Computed values

crystal  space group  case  method  remark  result  experiment
Nb3Ti2N5  I4/mmm  -  LAK  -  enthalpy of formation -1.37 eV/atom  -
ordered Ga0.75Al0.25P  Amm2  at 6 GPa  GGA-PBEsol  doubtful  electron band mass 0.40 m_0  -
In3Al2N2Sb3  Imm2  -  TPSS  -  density of electronic states g(E) within roughly 0.2 eV on either side of the Fermi level 0.161 states/eV per atom  -
Sn3SeTe2  C2/m  -  HSEsol  -  theoretical energy band gap 0.00 eV  -
CsCl-type MgAg  -  +3% uniaxial strain along [110], other dimensions held  PET-OMAD-S (machine-learned potential)  without LO-TO splitting  highest-frequency Γ mode without LO–TO splitting 212 cm-1  -
Mo2S3Se  Pmn21  -1.5% biaxial strain in the (010) plane  PBE+D3(BJ)  -  unit-cell edge length a 3.132 angstrom; lattice constant b 12.36 angstrom; c lattice constant 5.418 angstrom; theoretical density 5.814 g/cc; mean distance to the closest neighbouring atom 2.410 angstrom; shortest bond length from Mo to its first coordination sphere 2.382 angstrom  -
Mg4SnN4  P-43m  -  GGA-PBE  doubtful  one-third of the trace of the high-frequency dielectric tensor 8.135; directionally averaged long-wavelength refractive index 2.852  -
ordered AlSe0.5S0.5  P-6m2  +2.4% biaxial strain in the (0001) plane, other dimensions held  PBE+D3(BJ)  -  theoretical energy band gap 1.15 eV  -
Nb3Sb  Pm-3n  -3.6% biaxial strain in the (001) plane, other dimensions held  LDA  doubtful  density of electronic states g(E) within roughly 0.2 eV on either side of the Fermi level 0.445 states/eV per atom  -
Ba2AuGaF8  P4mm  -  PBE+D3(BJ)  -  enthalpy of formation -2.63 eV/atom  -
wurtzite GaN  P63mc  +2.4% biaxial strain in the (11-20) plane, other dimensions held  GGA-PBEsol  -  theoretical energy band gap 1.45 eV  unstrained GaN (wurtzite, P63mc): band gap = 3.4 eV (at Γ)
InGaAlP3  Cm  -  r²SCAN  -  harmonic mean of the directional hole effective masses 0.275 m_0; G_H 46.55 GPa; Young's modulus (Voigt–Reuss–Hill average) 117.3 GPa; Poisson's ratio ν_H in the Hill approximation 0.260; Vickers hardness H_V from an empirical formula 7.029 GPa  -